First-principles data

RbNbS2 in P-6m2 by WC → calculated band gap 0.7 eV
TaWMo3 in I4mm by SevenNet-0 (machine-learned potential) (remark: without LO-TO splitting) → top zone-centre optical mode 174 cm-1
Hf2ZrGa3 in Cmmm by HISS → calculated band gap 0.0 eV
Rb2Li2TeSe in Imma, no. 74, +2% uniaxial strain along [001] by DD-r2SCANH+SOC → calculated band gap 3.8 eV
cesium gallium telluride CsGaTe2 in P4_2/m, no. 84 by PBEsol → incompressibility 7 GPa
Sr2RuGa in R3m, +0.75% biaxial strain in the (0001) plane by r²SCAN → near-Fermi-level density of states (DOS, window half-width ≈ 0.2 eV) 0.791 states/eV per atom, Fermi velocity averaged over the Fermi surface 3.882 10⁵ m/s, energy difference ΔE with respect to the unstrained lattice 1.334 meV atom⁻¹, average in-plane stress (tensile positive) 0.793 GPa
CuAl2S3Br in Cm, no. 8 by PBEsol (remark: doubtful) → harmonic average of the effective mass of holes over crystal directions 1.276 m0
epsilon-Ag3Sn in Pmmn, +2% biaxial strain in the (001) plane by PBEsol (remark: without LO-TO splitting) → top zone-centre optical mode 150 cm-1